r2SCAN+rVV10 shifted to the HSE06 gap predicts that ZnBa₂As₂ (Cmc2₁, #36) has a refractive index at long wavelengths of 3.04, an electronic permittivity of 9.22, a refractive index at 589 nm of 3.53, a birefringence at long wavelengths of 0.174, a birefringence at 589 nm of 0.070 and an onset of direct absorption at 1 per μm of 1.29 eV.
r2SCAN shifted to the HSE06 gap predicts that W₂CuHoO₈ (P2/c, #13) has a refractive index at long wavelengths of 2.41, an electronic permittivity of 5.80, a refractive index at 589 nm of 2.76, a birefringence at long wavelengths of 0.337, a birefringence at 589 nm of 0.553 and an onset of direct absorption at 1 per μm of 2.29 eV.
r2SCAN+rVV10 shifted to the HSE06 gap predicts that GaH₂Cl₃ (Cmcm, #63) has a refractive index at long wavelengths of 1.70, an electronic permittivity of 2.89, a refractive index at 589 nm of 1.73, a birefringence at long wavelengths of 0.057, a birefringence at 589 nm of 0.062 and a Abbe number of 40.
r2SCAN shifted to the HSE06 gap predicts that Rb3OsBr2F6 (P-3m1) has a refractive index at long wavelengths of 1.60, an electronic permittivity of 2.57, a refractive index at 589 nm of 1.64, a birefringence at long wavelengths of 0.008, a birefringence at 589 nm of 0.003 and a Abbe number of 16.